First-principles data

RbKZnSn (space group No. 11) | HSE06 | cell length a: 6.797 Å | lattice parameter b: 6.499 Å | c-axis length: 7.240 Å | ρ: 3.347 g/cm3 | nearest-neighbor distance averaged over all atoms: 3.191 Å | ∠(a, c) of the conventional cell: 106.7 °
Hg$_5$SSe$_3$Te (space group No. 44) | PBEsol (remark: without LO-TO splitting) | highest optical phonon frequency at Γ: 225 cm⁻¹
SrLiN (space group No. 107) | r2SCANh | atomic volume: 15.8 A^3/atom
ScHfSn (space group No. 129) | PBEsol | min. optical phonon freq. at Γ (imag. as negative): 85.66 cm⁻¹ | phonon-limited in-plane resistivity ρ$_{ab}$ at 300 K: 32.11 uOhm cm | phonon-limited electrical resistivity ρ$_c$ at 300 K: 109.9 uOhm cm | electron-phonon coupling constant λ: 0.345 | electron mean free path at 300 K: 5.020 nm
In$_3$BP$_3$Sb (space group No. 156) | PBEsol | ΔE$_f$: 0.23 eV/atom
Pd$_2$AsTe (space group No. 187) | SCAN | ΔE$_f$: -0.36 eV/atom
LiScPb2O6 (space group R3), +1.6% uniaxial strain along [11-20], other dimensions held | r²SCAN | static dielectric constant ε$_0$: 18.7
Ba$_2$MgCd$_3$Ge$_4$ (space group No. 21) | PBEsol | computed E$_g$: 0.00 eV